{"compound": "CsCl2", "space_group": "No. 12", "method": "WC", "calculated bandgap [eV]": 2.53}
{"compound": "HfAuCuIn", "space_group": "F-43m", "method": "HSE06", "calculated bandgap [eV]": 0.00}
{"compound": "Mg4CdS5", "space_group": "No. 119", "method": "HSE06", "calculated bandgap [eV]": 3.77}
{"compound": "CrGaV2O8", "space_group": "No. 12", "method": "PBEsol", "calculated bandgap [eV]": 0.99}
{"compound": "Cd2Zn3Se3Te2", "space_group": "No. 160", "system": "+1% equibiaxial strain in (11-20)", "method": "HISS+SOC", "calculated bandgap [eV]": 0.87}
{"compound": "Be2STe", "space_group": "I-42d", "system": "+1.2% biaxial strain in the (001) plane", "method": "DD-RSH-CAM", "calculated bandgap [eV]": 3.19}
{"compound": "MgCuSe2", "space_group": "Cm", "method": "rev-vdW-DF2", "calculated bandgap [eV]": 0.00}
{"compound": "TaRu3In2", "space_group": "No. 123", "method": "HSE06", "calculated bandgap [eV]": 0.00}